orthorhombic ordered Mg₀.₂₅Zn₀.₇₅S₀.₂₅Te₀.₂₅Se₀.₅ [Pmm2] by DFT-PBEsol (remark: doubtful) → mean electronic relative permittivity 6.866, long-wavelength refractive index (mean over directions) 2.620
Ni2PdInSn2 [Imma] by DFT-r2SCAN → density 8.757 g/cm³, mean distance to the nearest neighbour 2.635 Å, lattice constant a 8.609 Å, lattice constant b 9.334 Å, lattice constant c 5.437 Å, mean distance from Ni to its 10 nearest neighbours 2.679 Å
trigonal AlPSnS [P3m1] by rVV10 → lowest optical phonon at the zone centre (negative if imaginary) 69.70 cm⁻¹
tetragonal TiPtAl₅ [P4/mmm] by DFT-HSE06 → density of states within about 0.2 eV of the Fermi level 0.334 states/eV per atom
InP, -2.25% (110) biaxial strain by PET-MAD-S 1.6 (machine-learned potential) → energy relative to the unstrained cell 10.16 meV/atom, mean in-plane stress, positive in tension -2.876 GPa
trigonal In₄N₃As [P3m1] by r2SCAN+SOC → energy of formation 0.0 eV/atom
cubic In₃BN₄ [P4̄3m], external pressure of 6 GPa by DFT-r2SCAN → volume 12 Å³/atom
orthorhombic Al₅P₃O₃ [Pmm2] by SevenNet-0 (machine-learned potential) → shear modulus (Hill average) 26.03 GPa, Young's modulus (Hill average) 69.50 GPa, Poisson's ratio (Hill average) 0.335, longitudinal speed of sound in a polycrystal 6.795 km/s, transverse speed of sound in a polycrystal 3.383 km/s, elastic Debye temperature 428.8 K
rhombohedral Na₂SrSnBr₆ [R3] by MVS → calculated band gap 4.1 eV
tetragonal KHBr₂ [I4/mcm] by HLE17 (remark: doubtful) → hole mass (harmonic mean over directions) 1.419 m_e
tetragonal Mg₄PdAl [I422] by EAM (force field) (remark: without LO-TO splitting) → top optical phonon 327 cm-1
tetragonal Co₂AuSi₂ [P4/mbm] by SCAN+rVV10 (remark: doubtful: it includes the strain energy of another functional's geometry) → energy of formation -0.3 eV/atom
monoclinic ordered Cs₀.₅Rb₀.₅BiS₂ [C2], shear strain of +1.2% between the [100] and [010] directions by DFT-PBEsol (remark: without LO-TO splitting) → top optical phonon 297 cm-1
hexagonal SrZnOS [P6₃mc] by DFT-PBEsol → elastic constant C13 47.97 GPa, elastic constant C33 93.62 GPa, elastic constant C44 33.61 GPa, Poisson's ratio (Hill average) 0.301, longitudinal speed of sound in a polycrystal 5.045 km/s, transverse speed of sound in a polycrystal 2.694 km/s
hexagonal Nb₃Co₂Al₃ [P6̄2m], constrained to the Nb₃Co₂In₃ lattice by DFT-r2SCAN (remark: without LO-TO splitting) → top optical phonon 254 cm-1
rhombohedral Na₂ScO₆Br [R3̄] by DFT-PBEsol (remark: doubtful: two programs disagree under PBEsol) → mean electronic relative permittivity 5.464, long-wavelength refractive index (mean over directions) 2.338
FeRu2Al [R-3m] by PBEsol+SOC → density of states within about 0.4 eV of the Fermi level 0.739 states/eV per atom, largest spin moment on one atom 2.724 μB, largest orbital moment on one atom, in size 0.073 μB
rhombohedral CaPd₂Sb [R3̄m] by DFT-HSE06 → calculated band gap 0.0 eV
Sn3Si7 [I-4m2], +1.5% uniaxial strain along [110] by DFT-r2SCAN → lowest optical phonon at the zone centre (negative if imaginary) 39.48 cm⁻¹
orthorhombic TaMo₂ [Cmcm] by OFR2 → density of states within about 0.2 eV of the Fermi level 0.458 states/eV per atom
trigonal ordered Zr₀.₂₅Ti₀.₇₅Sb₀.₅P₀.₅ [P3m1] by DFT-HSE06 → density of states within about 0.2 eV of the Fermi level 0.248 states/eV per atom
rhombohedral Pb₃Sn₂S₂Se₃ [R3m], -1% (112̄0) biaxial strain by SevenNet-0 (machine-learned potential) → energy relative to the unstrained cell 0.964 meV/atom, mean in-plane stress, positive in tension -0.761 GPa
monoclinic MgWO₄ [P2₁/c] by DFT-PBEsol → elastic Debye temperature 188.6 K
YScCu2O2Se2 [P4mm] by SevenNet-0+D3(BJ) (machine-learned potential) → volume 15 Å³/atom